H_i point defect near the interface of a-Al2O3 on a-InGaZn4O7, d = 4.5 Å from interface 1 into a-Al2O3, bonding: 1 O (q = +1), 2 Al (q = -1) by HSE06 (remark: one site in one model) => net spin moment (charge state -1) 0.00 μB, length of the H atom's shortest bond, to Al (charge state -1) 1.695 Å, intrinsic atomic orbital (IAO) charge of the H atom (charge state -1) -0.28 e
S-substitutional H in freestanding ML 1T-PtS2 by HSE06 (remark: may be a broken-symmetry spin state; such sites, shapes and spins missed their lab check) => net spin moment (charge -1) 0.0 μB
H_i near the o-Hf0.5Zr0.5O2(100)/a-SiO2 interface, 2.8 Å inside a-SiO2 from interface 2, coordinated by 1 O (q = +1) or by 1 Si and 1 Zr (q = -1) by HSE06 (remark: one site in one model) => net spin moment (charge state 0) 1 μB, intrinsic atomic orbital (IAO) charge of the H atom (charge state 0) 0.01 e, largest Hirshfeld spin of one atom, on H (charge state 0) 0.90 μB
Mo adatom at the S surface of suspended single-layer Janus 2H-MoSSe by HSE06 (remark: the same atoms are lower as another defect; may be a broken-symmetry spin state; such sites, shapes and spins missed their lab check) => net spin moment (charge -1) 3 μB
O vacancy with 2 N replacing 2 neighboring O near the a-SiO2/a-InGaZnO4 interface (model 2), distance from interface 1 into the amorphous SiO2: 0.4 Å by HSE06 (remark: one site in one model) => net spin moment (charge state -1) 1 μB, largest Hirshfeld spin of one atom, on In (charge state -1) 0.30 μB
Si vacancy near the interface of SiO2 on 4H-SiC(11-20), 4H-SiC region, 2.2 Å from interface no. 2, 4 C in the site's first coordination shell by HSE06 (remark: one site in one model; the defect moves or rebonds away from this site) => net spin moment (charge state +2) 0.00 μB, shortest distance across the vacancy, C-C (charge state +2) 1.51 Å
Bi vacancy in freestanding monolayer BiOCl by HSE06 (remark: the same atoms are lower as another defect; such sites, shapes and spins missed their lab check) => net spin moment (charge 0) 1 μB, net spin moment (charge -1) 0.0 μB, net spin moment (charge -2) 1 μB
interstitial H near the interface of SiO2 on Si(001) under 1.5% biaxial compression, 8.3 Å on the Si side of interface 1, coordinated by 2 Si at charge +1 and by 1 Si at charge -1 by HSE06 (remark: one site in one model) => net spin moment (charge state +1) 0.00 μB, length of the H atom's shortest bond, to Si (charge state +1) 1.585 Å, intrinsic atomic orbital (IAO) charge of the H atom (charge state +1) -0.12 e
interstitial S inside the layer in free-standing monolayer WS2 (2H) under 2% biaxial tension by HSE06 (remark: the same atoms are lower as another defect; such sites, shapes and spins missed their lab check) => net spin moment (charge +1) 1 μB, net spin moment (charge 0) 0.0 μB, net spin moment (charge -1) 1 μB, net spin moment (charge -2) 0.0 μB
an O vacancy with added Cl near the interface of amorphous Al2O3 on amorphous InGaZnO4, 6.4 Å into the amorphous InGaZnO4 from interface 1 by HSE06 (remark: one site in one model) => net spin moment (charge state +1) 0.00 μB, length of the Cl atom's shortest bond, to Zn (charge state +1) 2.386 Å, intrinsic atomic orbital (IAO) charge of the Cl atom (charge state +1) -0.36 e
isolated N atom on free-standing pristine single-layer 1H-WS2, at its deepest site by rev-vdW-DF2 on r²SCAN+rVV10 geometries (remark: a lower state that displaces an atom of the sheet isn't counted) => net spin moment 1 μB
interstitial H near the strained-Si0.75Ge0.25/Si(001) interface (pseudomorphic), 6.8 Å on the Si side of interface 1, coordinated by 2 Si at charge +1 and by 1 Si at charge -1 by HSE06 (remark: one site in one model) => net spin moment (charge state 0) 1 μB, length of the H atom's shortest bond, to Si (charge state 0) 1.623 Å, intrinsic atomic orbital (IAO) charge of the H atom (charge state 0) -0.11 e, largest Hirshfeld spin of one atom, on Si (charge state 0) 0.17 μB